Simulation summary

rSCAN gives CdSe (Fm-3m) (remark: doubtful: it includes the strain energy of another functional's geometry) an E − E(NiAs-type) of -31.73 meV per atom.